Calculated properties

cubic Si [Fd3̄m], coherent twin boundary with (111) as the twin plane, 2% biaxial tensile strain in the plane / r2SCAN (remark: not checked against measurements) / fault energy per unit area: 33.0 mJ/m²
hexagonal GaN [P6₃mc], inversion boundary (IDB* model) with (112̄0) boundary plane / PBEsol on r2SCAN geometries (remark: not checked against measurements) / fault energy per unit area: 373 mJ/m²
hexagonal AlN [P6₃mc], deformation-type intrinsic stacking fault (I2) on (0001) / r2SCAN with an RPA correction / fault energy per unit area: 217 mJ/m²
hexagonal InN [P6₃mc], inversion boundary (IDB* model) with (101̄0) boundary plane / PBEsol on r2SCAN geometries (remark: not checked against measurements) / fault energy per unit area: 207 mJ/m²
cubic BAs [F4̄3m], anti-phase boundary on the (110) plane, after in-plane translation away from the ideal configuration, under 2% in-plane biaxial compression / r2SCAN (remark: not checked against measurements) / fault energy per unit area: 351 mJ/m²
CdTe [F-43m], antiphase boundary on (110), after sliding sideways from the ideal structure, with 10×10²⁰ free holes per cm³ / LDA on r2SCAN geometries (remark: not checked against measurements) / fault energy per unit area: 734 mJ/m²
cubic BeTe [F4̄3m], twin lamella with a thickness of 3d (d = interplanar spacing) on (111), both boundaries taken together / LDA on r2SCAN geometries (remark: not checked against measurements) / fault energy per unit area: 10.2 mJ/m²
cubic GaAs [F4̄3m], (111) intrinsic stacking fault, in a short simulation cell / HSE06 on r2SCAN geometries (remark: the same calculation in r2SCAN missed its lab check on alloys) / fault energy per unit area: 43.8 mJ/m²